According to HSE06, Ru at the Si position in 3C-SiC (3C polytype, charge +1, spin 1/2, about D2d symmetry, nucleus: Si with 4 C at 1.88 to 1.90 Å, 3.12 Å from the atom with the most spin, mean of 8 alike) (remark: the isotropic part lacks core polarization) has a principal ²⁹Si hyperfine value (smallest in size) of -4.97 MHz, a principal ²⁹Si hyperfine value (middle in size) of -5.48 MHz and a principal ²⁹Si hyperfine value (largest in size) of -8.88 MHz.